Calculated properties

monoclinic ZrO2(010) slab contacted on both sides by TiN(001), with a surplus of 5.5 O atoms nm⁻², N atom (bonded to 6 Ti at 2.04 to 2.26 Å; 2.0 Å from the defect's centre; 4.3 Å into the electrode from the electrode's other outer plane) at interstitial H (3.3 Å into the electrode from the electrode's outer plane) in a stack | DFT-r2SCAN (remark: one small model of the interface; a lower structure may be missing) | ground-state atoms-in-molecules (AIM) charge on N: -1.77 e
monoclinic hafnium oxide, N-Ba pair (NO–BaHf), charge -1, on the O site with 3 Hf at 2.04 to 2.14 Å, atom: N with 1 O at 1.50 Å, 3 Hf at 2.06 to 2.50 Å and 1 Ba at 2.66 Å, part of the defect | DFT-r2SCAN | ground-state partial charge on nitrogen from Bader analysis: -0.97 e
TaN–monoclinic HfO2–TaN junction with all three layers (001)-oriented, N atom (bonded to 5 Ta at 2.07 to 2.70 Å; 3.2 Å from the defect's centre; in the electrode's outer plane) at C on O's site (2.2 Å into the monoclinic HfO2(001) from the electrode's outer plane) in a stack | DFT-r2SCAN (remark: one small model of the interface; the stack has a lower, rebuilt form) | ground-state atoms-in-molecules (AIM) charge on N: -1.66 e
Mo(110)-(2×1) with 0.5 ML of O in threefold hollow sites, N atom (bonded to 2 C and Hf; one of 2 alike) of intact adsorbed Hf(NEtMe)4, at a coverage of 0.55/nm² | r²SCAN on r²SCAN+rVV10 geometries (remark: at best metastable, as a reacted form is lower) | initial-state Bader charge of N (no core hole): -1.27 e | QTAIM charge of N in the presence of the core hole, including the hole's charge: -1.19 e | Bader electrons gained by the adsorbate upon core-hole creation (overestimates the charge transfer): 0.44 | spread of the N 1s initial-state shifts across like atoms (highest minus lowest): 0.19 eV
titanium diboride in P6/mmm, N at an interstitial site (N(i)), lowest-energy site, N coordinated by 2 B, host B pushed off lattice sites | DFT-r2SCAN | partial charge on nitrogen from Bader analysis: -2.25 e | V_Bader(N): 9.3 Å^3
(2×2)-O_fcc/Ir(111) at θ_O = 0.25, N atom (bonded to H, and to 3 Ir of the surface) of intact adsorbed NH, at a coverage of 0.98/nm² | r²SCAN on r²SCAN+rVV10 geometries | initial-state Bader charge of N (no core hole): -0.97 e | QTAIM charge of N in the presence of the core hole, including the hole's charge: -1.08 e | Bader electrons gained by the adsorbate upon core-hole creation (overestimates the charge transfer): 0.93
Si(100)(2×1) with 0.5 ML OH and 0.5 ML H paired on each dimer, with OH confined to one side of the row, N atom (in a molecule with no bond to the surface; bonded to 3 C; accepting an H bond from O) of intact adsorbed NMe3, at a coverage of 0.85/nm² | r²SCAN on r²SCAN+rVV10 geometries (remark: the surface is metastable, as it has a lower form) | initial-state Bader charge of N (no core hole): -1.14 e | QTAIM charge of N in the presence of the core hole, including the hole's charge: -1.14 e | Bader electrons gained by the adsorbate upon core-hole creation (overestimates the charge transfer): 0.13
wurtzite AlN in P63mc, Be on Al's site, charge -1, atom: N with 1 Be at 1.83 Å and 3 Al at 1.86 Å, 1.8 Å from the defect | DFT-r2SCAN | ground-state partial charge on nitrogen from Bader analysis: -2.40 e | N Bader charge variation ΔQ with respect to the perfect lattice: 0.00 e
2H-molybdenum disulfide, Ti-N pair (TiMo–NS), 2H polytype, at the measured lattice, charge -1, atom: N with 1 Ti at 1.97 Å and 2 Mo at 1.98 Å, part of the defect | DFT-r2SCAN | ground-state partial charge on nitrogen from Bader analysis: -1.15 e
TiN(111), with a full layer of NH in the places of the next N, N atom (in F2HN, which has no bond to the surface; bonded to H and 2 F; donating an H bond to N) of reacted NF3 (split into F2HN (with H from the slab, with no bond to the surface) and F (on Ti)), coverage 1.08 per nm² | r²SCAN on r²SCAN+rVV10 geometries (remark: an idealized termination; other products may be lower; a charge-transfer final state, so the main line may lie higher) | QTAIM charge of N in the presence of the core hole, including the hole's charge: -0.15 e | Bader electrons gained by the adsorbate upon core-hole creation (overestimates the charge transfer): 0.88
clean, distorted cubic TaN(100) surface, surface N atom (bonded to 5 Ta, and to Ti of the adsorbate; 0.6 Å below the adsorbate-free surface's top heavy atom) beside intact adsorbed TiCl4, at a coverage of 0.65/nm² | r²SCAN on r²SCAN+rVV10 geometries (remark: the thin slab distorts; the surface is metastable, as it has a lower form) | initial-state Bader charge of N (no core hole): -1.82 e | QTAIM charge of N in the presence of the core hole, including the hole's charge: -1.50 e
H-covered Ge(100)-p(2×1) with all dimers doubly occupied (one H per dimer Ge), N atom (in C4H12NSi; bonded to 2 C and Si) of the adsorbed product of the step Ge-H* + SiH2(NEt2)2 → Ge-SiH2(NEt2)* + HNEt2, at a coverage of 0.78/nm² | r²SCAN on r²SCAN+rVV10 geometries (remark: the product may have lower forms) | initial-state Bader charge of N (no core hole): -1.56 e | QTAIM charge of N in the presence of the core hole, including the hole's charge: -1.34 e | Bader electrons gained by the adsorbate upon core-hole creation (overestimates the charge transfer): 0.41
bare Ti(0001), N atom (in C5H14NSi; bonded to 2 C and Si, and to Ti of the surface) of reacted SiMe3(NMe2) (split into C5H14NSi (on Ti) and H (on Ti)), coverage 0.84 per nm² | r²SCAN on r²SCAN+rVV10 geometries (remark: other products may be lower) | initial-state Bader charge of N (no core hole): -1.48 e | QTAIM charge of N in the presence of the core hole, including the hole's charge: -1.34 e | Bader electrons gained by the adsorbate upon core-hole creation (overestimates the charge transfer): 0.52
W(110)-(2×1) with 0.5 ML of O in threefold hollow sites, N atom (in C6H18HfN3; bonded to 2 C and Hf; one of 2 alike) of the adsorbed product of the step Hf(NMe2)4 → Hf(NMe2)3* + NMe2*, at a coverage of 0.88/nm² | r²SCAN on r²SCAN+rVV10 geometries (remark: the product may have lower forms) | initial-state Bader charge of N (no core hole): -1.30 e | spread of the N 1s initial-state shifts across like atoms (highest minus lowest): 0.08 eV
adsorbate-free β-Si3N4(10-10), surface N atom (bonded to 3 Si, and to Hf of the adsorbate; 0.2 Å above the adsorbate-free surface's top heavy atom) beside reacted Hf(NMe2)4 (split into C6H17HfN3 (on N and Si), H (on N) and C2H6N (on Si)), at a coverage of 0.76/nm² | r²SCAN on r²SCAN+rVV10 geometries (remark: other products may be lower) | initial-state Bader charge of N (no core hole): -2.27 e | QTAIM charge of N in the presence of the core hole, including the hole's charge: -1.72 e
H-covered Ru(0001) (θ = 1 ML, fcc sites), N atom (in a molecule with no bond to the surface; bonded to 2 C and Si) of intact adsorbed trimethyl(pyrrolidino)silane, at a coverage of 0.99/nm² | r²SCAN on r²SCAN+rVV10 geometries | initial-state Bader charge of N (no core hole): -1.47 e
MgO(100) (clean surface), N atom (in a molecule with no bond to the surface; bonded to 2 C and Hf; one of 3 alike) of intact adsorbed HfCp(NMe2)3, at a coverage of 0.71/nm² | r²SCAN on r²SCAN+rVV10 geometries | initial-state Bader charge of N (no core hole): -1.31 e | QTAIM charge of N in the presence of the core hole, including the hole's charge: -1.21 e | Bader electrons gained by the adsorbate upon core-hole creation (overestimates the charge transfer): 0.11 | spread of the N 1s initial-state shifts across like atoms (highest minus lowest): 0.11 eV
bare C54-TiSi2(001), N atom (in C9H24N3Ti; bonded to 2 C and Ti; one of 2 alike) of reacted Ti(NEtMe)4 (split into C9H24N3Ti (on Si and Ti) and C3H8N (on Ti)), coverage 0.64 per nm² | r²SCAN on r²SCAN+rVV10 geometries (remark: the thin slab distorts; the surface is metastable, as it has a lower form; other products may be lower) | initial-state Bader charge of N (no core hole): -1.22 e | QTAIM charge of N in the presence of the core hole, including the hole's charge: -1.17 e | Bader electrons gained by the adsorbate upon core-hole creation (overestimates the charge transfer): 0.68 | spread of the N 1s initial-state shifts across like atoms (highest minus lowest): 0.12 eV
La2O3(0001) (hexagonal, hydroxylated, 10.0 OH/nm²), N atom (in C6H17N2OZr; bonded to 2 C and Zr; one of 2 alike) of the adsorbed product of the step O-Zr(NEtMe)3* + H2O → O-Zr(NEtMe)2(OH)* + HNEtMe (earlier: Zr(NEtMe)4 binds at O-H and loses NEtMe as HNEtMe), at a coverage of 0.83/nm² | r²SCAN on r²SCAN+rVV10 geometries (remark: one of several forms of this termination; the surface is metastable, as it has a lower form; the product may have lower forms) | initial-state Bader charge of N (no core hole): -1.31 e | spread of the N 1s initial-state shifts across like atoms (highest minus lowest): 0.08 eV
wurtzite gallium nitride, Mg-In pair (MgGa–InGa), charge -1, atom: N with 2 Ga at 1.89 Å, 1 Mg at 2.02 Å and 1 In at 2.08 Å, 2.0 Å from the defect | DFT-r2SCAN | ground-state partial charge on nitrogen from Bader analysis: -1.70 e | N Bader charge variation ΔQ with respect to the perfect lattice: -0.09 e
Mo(110)/m-HfO2(010)/Mo(110) (+5.6 O/nm²), added N atom (bonded to 2 Mo at 1.90 to 2.54 Å and 2 Hf at 2.09 to 2.16 Å; 1.7 Å into the monoclinic HfO2(010) from the electrode's outer plane) at N on O's site (1.7 Å into the monoclinic HfO2(010) from the electrode's outer plane) in a stack | DFT-r2SCAN (remark: one small model of the interface) | ground-state atoms-in-molecules (AIM) charge on N: -1.52 e | electron gain on the core-hole atom in bands within about 1 eV of the Fermi level: -0.02
bare Si0.5Ge0.5(100) in the p(2×2) buckled-dimer reconstruction, N atom (bonded to 2 H and N) of intact adsorbed N2H4, at a coverage of 0.82/nm² | r²SCAN on r²SCAN+rVV10 geometries (remark: one random arrangement of the alloy; less sure, as electrons probably drifted into a level that the hole pulls down) | QTAIM charge of N in the presence of the core hole, including the hole's charge: -0.93 e | Bader electrons gained by the adsorbate upon core-hole creation (overestimates the charge transfer): 0.35
clean Pt(111) surface, N atom (in N2; bonded to N) of reacted N2O (split into N2 (on Pt) and O (on Pt)), at a coverage of 0.94/nm² | r²SCAN on r²SCAN+rVV10 geometries (remark: other products may be lower) | initial-state Bader charge of N (no core hole): 0.39 e | QTAIM charge of N in the presence of the core hole, including the hole's charge: -0.57 e | Bader electrons gained by the adsorbate upon core-hole creation (overestimates the charge transfer): 0.94
hydroxylated (0001) slab of wurtzite ZnO (bridging OH: 5.6 nm⁻²), N atom (bonded to 3 H, and to Zn of the surface; donating 2 H bonds to O) of intact adsorbed NH3, at a coverage of 0.92/nm² | r²SCAN on r²SCAN+rVV10 geometries (remark: the slab has an unscreened polarization field; a bond of the surface opens) | initial-state Bader charge of N (no core hole): -1.34 e | QTAIM charge of N in the presence of the core hole, including the hole's charge: -1.32 e | Bader electrons gained by the adsorbate upon core-hole creation (overestimates the charge transfer): 0.28